Calculated properties

r²SCAN+rVV10 gives Au3BiS3 in R3c an atomic volume of 22.4 Å^3/atom. DFT-r2SCAN gives CrMnS2 in C2/m an atomic volume of 17.1 Å^3/atom. r²SCAN+rVV10 gives CoF3Li4O2 in R-3m an atomic volume of 7.8 Å^3/atom. DFT-r2SCAN predicts that Ta2W4GeB in Pmmm has an atomic volume of 15.0 Å^3/atom. DFT-PBE gives BaFeLa2O5 in I4/mcm an atomic volume of 15.6 Å^3/atom. r²SCAN+U predicts that CeO7Pa2 in R-3m has an atomic volume of 13.5 Å^3/atom. DFT-r2SCAN gives B2Co3Ta in R-3m an atomic volume of 9.5 Å^3/atom. DFT-r2SCAN gives GdPtSi in I41md an atomic volume of 20.4 Å^3/atom.